DFT results

## HfZrO4 [P-4m2], +2.4% uniaxial strain along [001]
PBEsol results
remark: without LO-TO splitting
highest zone-center phonon frequency: 660 cm-1

## CsGeFI₂ [#6]
PET-MAD-S 1.6 (machine-learned potential) results
remark: without LO-TO splitting
highest zone-center phonon frequency: 539 cm-1

## SnAl2HfO6 [P4/mmm]
PBE results
remark: without LO-TO splitting
highest zone-center phonon frequency: 810 cm-1

## LaRh3B [Pm-3m]
MACE-MPA-0 (machine-learned potential) results
remark: without LO-TO splitting
highest zone-center phonon frequency: 413 cm-1

## Mg₂GeSiN₄ [#7]
SevenNet-l3i5 (machine-learned potential) results
remark: without LO-TO splitting
highest zone-center phonon frequency: 842 cm-1

## rock salt strontium selenide, +2.4% uniaxial strain along [001], other dimensions held
PBEsol results
remark: without LO-TO splitting
highest zone-center phonon frequency: 139 cm-1
observed: unstrained SrSe (Fm-3m): zone-centre TO phonon = 141 cm⁻¹

## Cu₅In₃ [#187]
SevenNet-0 (machine-learned potential) results
remark: without LO-TO splitting
highest zone-center phonon frequency: 211 cm-1

## InGaAlP₃ [#8], at 2 GPa
PBE results
remark: without LO-TO splitting
highest zone-center phonon frequency: 428 cm-1